DFT results

## a free-standing (-111) film of 6 cation layers cut from monoclinic (P21/c) HfO2, bare, doped with 1 Ce for Hf per 44 Å² cell, dopants in the second cation layer
LDA on r2SCAN+rVV10 geometries results
remark: the same calculation in r2SCAN+rVV10 missed its lab check
segregation energy from the film's middle (negative if favorable): -0.010 eV per Ce

## dissociation of CH₃CH* into CH₃C* and H* on N-terminated ε-TaN(101̄1)
r2SCAN+rVV10//rev-vdW-DF2 results
remark: not checked against measurements
reaction energy (each species adsorbed separately): -0.73 eV